Simulation summary

SrCaMn2O6 (space group Pmn21)
functional: PBEsol
density ρ: 5.32 g/cm^3

AgMnF3 (space group Pnma)
functional: r2SCAN+rVV10
density ρ: 5.53 g/cm^3
ΔE vs. competing phases: 73 meV/atom
E_coh: 4.08 eV per atom

Cs₂PdI₅ (space group #123)
functional: r2SCAN+rVV10
density ρ: 4.76 g/cm^3
ΔE vs. competing phases: 23 meV/atom
E_coh: 2.67 eV per atom

CeSF (cerium fluorosulfide) (space group #129)
functional: PBE
density ρ: 5.74 g/cm^3
ΔE vs. competing phases: -27 meV/atom
E_coh: 5.79 eV per atom
DOS at EF: 0.78 per eV per atom
experiment: density 5.678 g/cm³ (tetragonal PbFCl type, X-ray density)

NiVO₄ (space group #63)
functional: PBE+U
density ρ: 3.96 g/cm^3
DOS at EF: 0.48 per eV per atom

ScCoC₂H (space group #38)
functional: PBE
density ρ: 4.82 g/cm^3
ΔE vs. competing phases: 77 meV/atom
E_coh: 5.69 eV per atom
DOS at EF: 0.19 per eV per atom

LaCdS₂I (space group #166)
functional: r2SCAN+rVV10
density ρ: 4.54 g/cm^3
E_coh: 4.11 eV per atom

TlPaF₆ (space group #194)
functional: r2SCAN
density ρ: 3.92 g/cm^3
ΔE vs. competing phases: 38 meV/atom
E_coh: 5.23 eV per atom

LaNiSb (space group #194)
functional: r2SCAN+rVV10
density ρ: 7.52 g/cm^3
ΔE vs. competing phases: 45 meV/atom
E_coh: 4.95 eV per atom
DOS at EF: 0.33 per eV per atom

Li₃PdNb₂O₄ (space group #166)
functional: r2SCAN
density ρ: 5.96 g/cm^3
ΔE vs. competing phases: 53 meV/atom
E_coh: 5.45 eV per atom
DOS at EF: 0.05 per eV per atom

Fe₃N (triiron nitride) (space group #20)
functional: r2SCAN
density ρ: 7.20 g/cm^3
ΔE vs. competing phases: 76 meV/atom
E_coh: 4.71 eV per atom
DOS at EF: 0.44 per eV per atom
experiment: Fe3N (P6322): density 7.353 g/cm³ (X-ray density)

defect chalcopyrite zinc thiogallate
functional: vdW-DF3-opt2
density ρ: 3.81 g/cm^3
ΔE vs. competing phases: -32 meV/atom
experiment: density 3.8 g/cm³ (thiogallate)

Ti₂Be₄B₂C₃ (space group #166)
functional: r2SCAN+rVV10
density ρ: 3.64 g/cm^3
ΔE vs. competing phases: 41 meV/atom
E_coh: 6.17 eV per atom
DOS at EF: 0.14 per eV per atom

Li2Ni5Si3 (space group R-3m)
functional: r2SCAN
density ρ: 6.21 g/cm^3
E_coh: 4.53 eV per atom
DOS at EF: 0.458 per eV per atom

HgAu₂Se₂ (space group #64)
functional: r2SCAN+rVV10
density ρ: 9.60 g/cm^3
ΔE vs. competing phases: 34 meV/atom
E_coh: 2.86 eV per atom

BaAl₂O₄ (barium aluminate) (space group #82)
functional: r2SCAN
density ρ: 3.80 g/cm^3
E_coh: 6.21 eV per atom
experiment: BaAl2O4 (P63): density 3.99 g/cm³

HoAu3 (space group I4/mmm), no spin
functional: r2SCAN
density ρ: 16.05 g/cm^3
DOS at EF: 0.401 per eV per atom

Cs₂Cd₃Nb₂S₉ (space group #1)
functional: r2SCAN
density ρ: 3.79 g/cm^3
ΔE vs. competing phases: 107 meV/atom

Sr₂Co₂O₅ (space group #55)
functional: r2SCAN+U
density ρ: 5.39 g/cm^3
ΔE vs. competing phases: 52 meV/atom

Rb₂Si₂C₈O₅ (space group #146)
functional: r2SCAN+rVV10
density ρ: 2.86 g/cm^3
E_coh: 6.55 eV per atom
DOS at EF: 0.003 per eV per atom

Hf₃Se₂S₄ (space group #12)
functional: r2SCAN+rVV10
density ρ: 6.48 g/cm^3
ΔE vs. competing phases: 1 meV/atom
E_coh: 5.91 eV per atom

K₃Au₃Bi₂ (space group #12)
functional: r2SCAN+rVV10
density ρ: 7.11 g/cm^3
ΔE vs. competing phases: 37 meV/atom
E_coh: 2.78 eV per atom

RbBe₂CN₃ (space group #38)
functional: r2SCAN+rVV10
density ρ: 2.63 g/cm^3
ΔE vs. competing phases: 18 meV/atom
E_coh: 5.22 eV per atom

KAsO₂ (potassium arsenite) (space group #57)
functional: r2SCAN
density ρ: 3.37 g/cm^3
ΔE vs. competing phases: -50 meV/atom
E_coh: 4.02 eV per atom